Simulation summary

Crystal	Case	Functional	Conduction-band effective mass [m0]
marcasite-type RuAs₂	-1.5% [010] uniaxial strain	r²SCAN	0.74